| compound | functional | remark | thermochemical threshold at 0 K [eV] |
|---|---|---|---|
| gas-phase DEA reaction MoF(NH2) + e⁻ → Mo(NH2) + F⁻ | B2GP-PLYP-D3(BJ)//ωB97X-D3(BJ) | not checked against measurements; a structure keeps a stray imaginary mode | 2.26 |
| gas-phase dissociative electron attachment e⁻ + ZnCl2(SMe2) → ZnCl(SMe2) + Cl⁻ | PBE0-D3(BJ)//ωB97X-D3(BJ) | not checked against measurements | 1.01 |